- monoclinic KLiZn3O4 [#8]: r2SCAN lattice constant a 11.52 Å, lattice constant b 3.321 Å, lattice constant c 8.101 Å, density 4.593 g/cm³, mean distance to the nearest neighbour 2.028 Å, β of the conventional cell 134.4 °